Computed values

monolayer MoTe2 on Ga(010) by r²SCAN+rVV10 -> energy per unit area to separate the interface into unrelaxed slabs 0.623 J/m², interlayer distance 2.72 angstrom, contact work function 4.85 eV, change in vacuum level upon adsorption of the 2D material -0.686 eV